N DB with two Si back bonds and one Ga back bond near the Si₃N₄/Al₀.₂₅Ga₀.₇₅N interfaces on the polar faces, 1.1 Å into the amorphous Si3N4 from interface 1, the metal face, (0001), of Al0.25Ga0.75N against Si3N4, total charge 0, reaction: N-H + H′2 → N-H′ + HH′ by HSE06 hybrid DFT (remark: one path at one site in one model; an end point may not be fully relaxed; more than one step, with one saddle converged; the path dips below its start; not checked against measurements) -> ΔE‡ (forward) 1.67 eV
one Re atom on free-standing monolayer 1H-WS2 with one W vacancy by r²SCAN+rVV10 (remark: not checked against measurements; the atom falls into the opening, which then holds it; leaving the opening costs more) -> permeation barrier across the sheet, referenced to the landing site 0.00 eV
amorphous In-Ga-Zn oxide (In:Ga:Zn = 1:3:6), O atom (bonded to 3 Ga; 2.92 Å from the defect) at an O vacancy holding one H (charge +1; as H on metal; the missing O was bonded to 1 Ga and 3 Zn; nearest metals Ga at 1.7 Å, Zn at 2.1 Å, Zn at 2.4 Å, Zn at 2.8 Å and Zn at 3.3 Å) by r2SCAN meta-GGA (remark: not checked against measurements; a learned potential made the glass; without the cell's charged background, about 0.2 eV higher per unit of positive charge; with the core hole its sign may differ) -> O 1s binding energy shift in the initial-state approximation, relative to the O mean in the pristine film 0.75 eV, O 1s binding energy shift in the initial-state approximation, relative to the same atom without the defect -0.01 eV
amorphous oxide of In and Ga in the atomic ratio 1:2, O atom (neighbours Ga at 1.88 Å (which has 5 O), Ga at 2.02 Å (6 O), In at 2.17 Å (6 O), In at 2.33 Å (6 O); 2.68 Å from the defect) at an O vacancy (charge +2; the missing O was bonded to 1 In and 2 Ga; nearest metals Ga at 2.1 Å, In at 2.1 Å, Ga at 2.2 Å, Ga at 2.6 Å and Ga at 3.4 Å) by r²SCAN ΔSCF (remark: not checked against measurements; a learned potential made the glass; includes a lasting rearrangement of the glass; without the cell's charged background, about 0.2 eV higher per unit of positive charge) -> O 1s binding energy relative to the average for oxygen in the defect-free film 0.26 eV
clean p(2×2)-reconstructed Ge(100) surface with asymmetric (buckled) dimers after uptake of 9.4 O atoms/nm², reaction 1/2 O2(g) → O(surface), 1.28 nm² surface cell by HSE06//r²SCAN+rVV10 (remark: r2SCAN+rVV10 missed its lab check on metals; a rebuilt layer, which a real surface needn't reach) -> average ΔE of reaction over the coverage range from zero to the present coverage -2.63 eV, average ΔE of reaction over the coverage range from 6.2 per nm² to the present coverage -2.71 eV
clean Mo(110), reaction MoO2Cl2 → MoO2Cl* + Cl* at a full inhibitor layer of diethyl sulfide (bound by Et2S → C2H5S* + C2H5*; 2.6 per nm²), less one molecule per cell,, 10 Pa gas pressure, 1.54 nm² cell by transition-state theory on optB88-vdW//r²SCAN+rVV10 (remark: not checked against measurements; an upper limit; the reference layer relaxed to a lower form; with estimated vibrations) -> log10 of the reactive sticking coefficient at 400 °C 0.0
amorphous oxide of Ga and Zn in the atomic ratio 1:5, O atom (bonded to 4 Zn; 3.74 Å from the defect) at an O vacancy holding two H (charge +2; as one H on metal and a hydroxyl; the missing O was bonded to 4 Zn; nearest metals Zn at 2.1 Å, Zn at 2.2 Å, Zn at 2.3 Å, Zn at 2.8 Å and Zn at 3.7 Å) by r2SCAN meta-GGA (remark: not checked against measurements; a learned potential made the glass; without the cell's charged background, about 0.2 eV higher per unit of positive charge; with the core hole its sign may differ) -> O 1s binding energy shift in the initial-state approximation, relative to the O mean in the pristine film 0.42 eV, O 1s binding energy shift in the initial-state approximation, relative to the same atom without the defect -0.05 eV
α-cristobalite SiO₂(101) surface with 4.9 single silanol groups per nm², band of the Si-H stretch of SiH2 bonded to two O (2 modes per cell) at the reacting site after the step O-SiH2I* + H2O → O-SiH2(OH)* + HI (earlier: SiH2I2 binds at O-H and loses I as HI), cell area 1.6 nm² by r²SCAN+rVV10 (remark: not checked against measurements; the product may have lower forms) -> IR intensity per cell from the dynamic dipole normal to the surface 55 km/mol
transfer of one CH₃CH(CH₂)CH₃ group from adsorbed Al(CH₃CH(CH₂)CH₃)2Br to the Al-terminated γ-TiAl(110) surface (leaving adsorbed Al(CH₃CH(CH₂)CH₃)Br) by optB88-vdW//rev-vdW-DF2 (remark: this method puts whole depositions too far uphill) -> ΔrE for separately adsorbed species -0.12 eV
bare (0001) surface of α-Al₂O₃, surface O atom (bonded to 2 Al, and to Si of the adsorbate; 0.4 Å above the adsorbate-free surface's top heavy atom) beside reacted SiMe3(OMe) (split into C3H9OSi (on Al and O) and CH3 (on Al)), adsorbed at an areal density of 0.73/nm² by r²SCAN ΔSCF on r²SCAN+rVV10 geometries (remark: its lab check passed, but had no case like this; other products may be lower) -> O 1s binding energy (referenced to the vacuum level of the adsorbate-free surface, calibrated to one measured line) 536.69 eV, oxygen 1s core-electron binding energy shift (ΔCEBE) from the same level in the substrate 1.35 eV, initial-state O 1s chemical shift referenced to the substrate signal 1.33 eV, final-state term of ΔEB(O 1s) relative to the substrate peak 0.02 eV
an isolated pair of neutral Be and Y atoms, lowest electronic state found by scalar-relativistic r²SCAN -> energy of the highest occupied orbital at an internuclear distance of 0.8 Å -4.54 eV, energy of the highest occupied orbital at an internuclear distance of 0.9 Å -4.45 eV, energy of the highest occupied orbital at an internuclear distance of 1 Å -4.34 eV, energy of the highest occupied orbital at an internuclear distance of 1.1 Å -4.25 eV, energy of the highest occupied orbital at an internuclear distance of 1.2 Å -4.18 eV, energy of the highest occupied orbital at an internuclear distance of 1.3 Å -4.15 eV
neutral complex [Ti(C₆H₄O₂)(OH)₂(H₂O)₂] in water, distorted octahedral, singlet, ligand bound by 2 phenolic O; ligand, in any protonation state: catecholate by ωB97M-V/SMD//B3LYP-D4 with no outer waters -> energy of the highest occupied molecular orbital -7.813 eV, LUMO eigenvalue (state may have diffuse character) 0.484 eV, ΔG_solv (implicit solvent) -155.6 kJ mol⁻¹, dipole moment 11.35 D
rutile GeO2 (P42/mnm), N on O's site next to a vacancy of O, charge +1, atom: Ge with 4 O at 1.78 to 1.92 Å and 1 N at 1.79 Å, 1.8 Å from the defect by r2SCAN meta-GGA -> net Bader charge on Ge in the ground state 2.41 e, Ge Bader charge variation ΔQ with respect to the perfect lattice -0.17 e
1L α-In₂Se₃, at +4% biaxial strain, in a form that is polar, but stacked as AbBaC, on the polar form's lattice by DFT-LDA (remark: not checked against measurements) -> ΔE relative to the polar phase 4.98 meV per 5-atom cell
gas-phase reaction BiH2(OiPr) → BiH3 + Me2CO by transition-state theory on ωB97M-V//PBE0-D3(BJ) (remark: not checked against measurements) -> log10(k∞/s⁻¹) at 200 °C -8.6, log10(k∞/s⁻¹) at 300 °C -4.8, log10(k∞/s⁻¹) at 400 °C -2.1
clean Pt(111), reaction RuCp2 → Ru(C5H5)* + C5H5* (RuCp2 = bis(cyclopentadienyl)ruthenium), 10 Pa gas pressure, 1.07 nm² cell by transition-state theory on r²SCAN+rVV10 (remark: this method missed its lab check on sticking probabilities; a higher saddle may lie on the way; crowded by its periodic images; its electronic state is in doubt; the adsorbed molecule has a nearly broken bond) -> Arrhenius activation energy of the reaction from the adsorbed state at 250 °C 0.25 eV, log10(A / s⁻¹) for the reaction from the adsorbed state at 250 °C 13.7, log10[k(250 °C)/s⁻¹] for the adsorbed precursor state reacting 11.3
V_O filled by two H in amorphous In-Zn-O, In:Zn = 5:1, site-averaged by HSE06 + transition-state theory with r²SCAN prefactors (remark: a learned potential made the glass; not checked against measurements) -> log10(k/s⁻¹) of the lowest-barrier metal-to-metal H hop at 100 °C, q = 0 3.7, log10(k/s⁻¹) of the lowest-barrier metal-to-metal H hop at 250 °C, q = 0 6.4, log10(k/s⁻¹) of the lowest-barrier metal-to-metal H hop at 400 °C, q = 0 7.9
isolated Sc⁰–La⁰ atom pair, lowest electronic state found, relative to the separated-atom limit by scalar-relativistic LDA (remark: not checked against measurements) -> energy relative to the separated atoms at R = 1.3 Å 45.73 eV, energy relative to the separated atoms at R = 1.4 Å 29.56 eV, energy relative to the separated atoms at R = 1.5 Å 18.75 eV, energy relative to the separated atoms at R = 1.6 Å 11.40 eV, energy relative to the separated atoms at R = 1.8 Å 2.708 eV, energy relative to the separated atoms at R = 2 Å -1.219 eV
reaction Hf(N(CH3)2)N* → HfN* + N(CH3)2* on Hf/N-terminated HfN(100) by optB88-vdW//rev-vdW-DF2 (remark: the same calculation in rev-vdW-DF2 missed its lab check; the program warned about an electronic state) -> forward barrier Ea,fwd, referenced to the adsorbed reactant 0.91 eV
tetragonal-phase ZrO₂ with space group P42/nmc, unstrained by r²SCAN+rVV10 (remark: not checked against measurements) -> K_VRH 195 GPa, Hill shear modulus, GH 79 GPa
antipolar Pbca phase of Hf₀.₅Zr₀.₅O₂ with B substituted on 12.5% of the cation sites and 3.12% of the O sites vacant for charge compensation, fully relaxed Hf₁₄Zr₁₄B₄O₆₂ supercell, one special quasi-random structure by DFT-LDA (remark: not checked against measurements) -> ΔE relative to the polar Pca2_1 phase -3.1 meV per formula unit
the gas-phase dissociative electron attachment e⁻ + InH2(OiPr) → InH2 + OiPr⁻ by r²SCAN-D4//ωB97X-D3(BJ) (remark: not checked against measurements) -> thermochemical reaction threshold ΔE(0 K) 1.53 eV
gaseous [(InBr3)2]⁻, doublet, anion of: indium tribromide dimer by ωB97X-D3(BJ) -> ZPE correction 0.130 eV, harmonic wavenumber of the lowest-frequency vibration 3 cm^-1, highest harmonic frequency 272 cm^-1
Cl-terminated monoclinic HfO₂(1̄11) (2.3 terminal and 6.9 bridging Cl nm⁻²), MoCl5 adsorbed, 1.31 nm² supercell by rev-vdW-DF2//r²SCAN+rVV10 (remark: not checked against measurements; includes the strain of a crowded layer) -> molecular E_ads, negative for exothermic adsorption -0.48 eV